La5GeSe4 (#87) was studied in r2SCAN+rVV10, where its small-sphere absorption in water over the 400–700 nm range equals 18 μm²/μm³ and its small-sphere absorption in water over the 700–1350 nm range equals 19 μm²/μm³.

Fe2C3O9 (#146) was studied in r2SCAN+U, where its shortest C–O bond length equals 1.25 Å and its shortest Fe–O bond length equals 1.92 Å.

Within r2SCAN, CoSbSe (#31) is found to have an interband absorption onset energy of 0.70 eV, a solar energy absorption of an opaque layer of 52 %, a visible transmittance T_vis at a film thickness of 10 nm of 20 %, a width of the hyperbolic region of 0.00 eV and a mean ε2 over 800–2500 nm (interband only, no Drude term) of 5.7.

MnSc3Se6 (R-3) was studied in r2SCAN shifted to the HSE06 gap, where its refractive index at 589 nm (E ⊥ c) equals 2.97 and its index of refraction for c-polarized light (589 nm) equals 3.21.

Within r2SCAN, Sn2Au2Sr (#11) is found to have a heat of formation of -0.59 eV/atom.

Nb6VSn (Pm-3) was studied in r2SCAN, where its 11 component of the elastic stiffness tensor in Voigt notation equals 307 GPa, its 12 component of the elastic stiffness tensor in Voigt notation equals 103 GPa and its 44 component of the elastic stiffness tensor in Voigt notation equals 69.7 GPa.

Mn4GeS8 (#22) was studied in r2SCAN, where its mh* along c equals 1.0 m_e, its effective hole mass parallel to a equals 3.5 m_e and its effective hole mass parallel to b equals 4.2 m_e.

CrV2B2 (#127) was studied in r2SCAN+SOC, where its magnetocrystalline anisotropy K equals -0.19 MJ/m³ and its magnetocrystalline anisotropy energy equals -0.055 meV per magnetic atom.

Within r2SCAN+U, PuUO4 (#166) is found to have a heat of formation of -3.69 eV/atom.

Al2CoNb3C (#227) was studied in r2SCAN, where its heat of formation equals -0.59 eV/atom.

NbZr4N4 (#87) was studied in r2SCAN, where its color coordinate L* equals 84, its a* (CIELAB colour) equals -1, its b* value equals 5 and its CIE 1976 a,b chroma equals 5.

Within r2SCAN, the 121Sb nuclear gamma resonance (NGR) spectrum of Co2Na3SbO6 (#12) is found to have a chemical isomer shift of antimony with respect to InSb of 7.11 mm/s, a Sb quadrupole coupling constant of -1.15 mm/s, a Vzz(Sb) of 2.63 ×10²¹ V/m² and a Sb quadrupolar asymmetry parameter ηQ of 0.37.

Within r2SCAN, GaPd14Te (#38) is found to have a mean net atomic charge of Pd from Bader analysis of -0.08 e, a mean net atomic charge of Ga from Bader analysis of 0.69 e and a mean net atomic charge of Te from Bader analysis of 0.44 e.

Within r2SCAN, the 193Ir Mössbauer spectrum of Ca2IrGa2 (C2/m) is found to have a δ(Ir) relative to metallic Ir of 0.57 mm/s.

Within r2SCAN, Sn3InBa (#63) is found to have a shear modulus of 11.5 GPa, a Young's modulus of 31.6 GPa, a Poisson coefficient of 0.37, a volumetric mass density of 6.31 g/cc, a hydrostatic bulk modulus of 42.0 GPa and an elastic anisotropy index Aᵁ of 3.3.

BiTi2Zr (#63) was studied in r2SCAN, where its mean net atomic charge of Zr from Bader analysis equals 1.10 e, its mean net atomic charge of Ti from Bader analysis equals 0.33 e and its mean net atomic charge of Bi from Bader analysis equals -1.76 e.

Tl3Er2YSe6 (C2/m) was studied in r2SCAN+rVV10, where its hole effective mass mh* normal to the (001) plane equals 0.16 m_e, its effective hole mass parallel to b equals 0.46 m_e and its effective hole mass parallel to a equals 0.46 m_e.

Sn2FeF11 (#72) was studied in r2SCAN+U, where its shortest Fe–F bond length equals 1.91 Å and its shortest Sn–F bond length equals 1.95 Å.

Within r2SCAN, Mg2PdAu5 (Pbam) is found to have a mean ε2 over 800–2500 nm (interband only, no Drude term) of 43.

Within r2SCAN, GaZrSc2N (#123) is found to have a Drude plasma energy ħΩ_p of 3.75 eV, a square root of the mean-square Fermi velocity of 4.48 ×10⁵ m/s, a ρ0λ product of 15.8 ×10⁻¹⁶ Ω m², an ωp,min of 3.56 eV, a largest principal value of ωp of 4.11 eV and a ρλ along the most favorable axis of 14.0 ×10⁻¹⁶ Ω m².

Within r2SCAN+rVV10, CaRa4S5 (#166) is found to have a V/N of 32.9 A^3/atom.

Within r2SCAN, GaCo5La5 (#63) is found to have an average QTAIM atomic volume of La of 24.5 Å³, an average QTAIM atomic volume of Co of 19.5 Å³ and an average QTAIM atomic volume of Ga of 20.8 Å³.

Within r2SCAN+U, CaZnMnF6 (P-31c) is found to have a K/G of 2.66, a vl of 5.75 km/s, a transverse wave speed cT of 2.88 km/s, a Debye velocity of 3.23 km/s, a Debye temperature θD of 409 K and a κ_min of 1.2 W/m·K.

Within r2SCAN, Al4PdIr3La2 (#115) is found to have a mean net atomic charge of La from Bader analysis of 1.61 e, a mean net atomic charge of Ir from Bader analysis of -2.99 e, a mean net atomic charge of Pd from Bader analysis of -1.44 e and a mean net atomic charge of Al from Bader analysis of 1.80 e.